* In vacancy with added H near the amorphous HfO$_2$/amorphous In$_2$O$_3$ interface, in the amorphous In$_2$O$_3$, 3.0 Å away from interface 1: HSE06 hybrid DFT (remark: one site in one model; a metastable level; the glass itself may hold the carrier; includes a wider rearrangement of the stack; a broken-symmetry spin state; its depth differs with its charge; this method missed its lab check) defect level (+4/+3) above E$_V$ of a-In$_2$O$_3$ 1.40 eV, defect level (+3/+2) above E$_V$ of a-In$_2$O$_3$ 0.93 eV